r2SCAN predicts that orthorhombic TiZn₄ in Imma, No. 74 has a reflectance (450 nm) of 42 %, a reflectance (550 nm) of 48 %, a reflectance (633 nm) of 53 % and a reflectance (650 nm) of 53 %.

r2SCAN gives tetragonal In₂Ga₂Ge in P4/mbm, No. 127 a reflectance (450 nm) of 84 %, a reflectance (550 nm) of 84 %, a reflectance (633 nm) of 85 % and a reflectance (650 nm) of 85 %.

r2SCAN predicts that rhombohedral NaPtF₆ in R3̄, No. 148 has a reflectance (450 nm) of 18 %, a reflectance (550 nm) of 17 %, a reflectance (633 nm) of 12 % and a reflectance (650 nm) of 12 %.

r2SCAN gives tetragonal La₂Pt₄AuP₃ in P4̄m2, No. 115 a reflectance (450 nm) of 47 %, a reflectance (550 nm) of 47 %, a reflectance (633 nm) of 43 % and a reflectance (650 nm) of 42 %.

r2SCAN gives orthorhombic EuGe₂ in Cmmm, No. 65 a reflectance (450 nm) of 51 %, a reflectance (550 nm) of 54 %, a reflectance (633 nm) of 54 % and a reflectance (650 nm) of 56 %.

r2SCAN+rVV10 predicts that monoclinic Ba₂AlSbAs in P2₁/m, No. 11 has a reflectance (450 nm) of 33 %, a reflectance (550 nm) of 29 %, a reflectance (633 nm) of 28 % and a reflectance (650 nm) of 29 %.

r2SCAN predicts that tetragonal ZrMn₂Al₅ in I4/mmm, No. 139 has a reflectance (450 nm) of 52 %, a reflectance (550 nm) of 52 %, a reflectance (633 nm) of 56 % and a reflectance (650 nm) of 55 %.

r2SCAN gives monoclinic Ca₂Pd₂Pt in C2/c, No. 15 a reflectance (450 nm) of 49 %, a reflectance (550 nm) of 48 %, a reflectance (633 nm) of 49 % and a reflectance (650 nm) of 50 %.

r2SCAN predicts that Ta5As4 in I4/m has a reflectance (450 nm) of 45 %, a reflectance (550 nm) of 48 %, a reflectance (633 nm) of 50 % and a reflectance (650 nm) of 51 %.

r2SCAN gives RhGa2Ge in Cmcm a reflectance (450 nm) of 57 %, a reflectance (550 nm) of 55 %, a reflectance (633 nm) of 60 % and a reflectance (650 nm) of 61 %.

r2SCAN predicts that cubic ZnIn in Pm3̄m, No. 221 has a reflectance (450 nm) of 97 %, a reflectance (550 nm) of 97 %, a reflectance (633 nm) of 97 % and a reflectance (650 nm) of 97 %.

r2SCAN predicts that tetragonal MgV₄Ru₅ in P4/mmm, No. 123 has a reflectance (450 nm) of 64 %, a reflectance (550 nm) of 63 %, a reflectance (633 nm) of 62 % and a reflectance (650 nm) of 62 %.

r2SCAN gives tetragonal YScIn₂ in P4/mmm, No. 123 a reflectance (450 nm) of 51 %, a reflectance (550 nm) of 51 %, a reflectance (633 nm) of 48 % and a reflectance (650 nm) of 47 %.

r2SCAN predicts that hexagonal LaPtSn in P6̄2m, No. 189 has a reflectance (450 nm) of 47 %, a reflectance (550 nm) of 49 %, a reflectance (633 nm) of 57 % and a reflectance (650 nm) of 58 %.

r2SCAN predicts that hexagonal Mg₂RuSi in P6₃/mmc, No. 194 has a reflectance (450 nm) of 46 %, a reflectance (550 nm) of 48 %, a reflectance (633 nm) of 54 % and a reflectance (650 nm) of 54 %.

r2SCAN gives trigonal ordered Zr₁.₅Ti₀.₅CSb in P3m1, No. 156 a reflectance (450 nm) of 43 %, a reflectance (550 nm) of 51 %, a reflectance (633 nm) of 53 % and a reflectance (650 nm) of 54 %.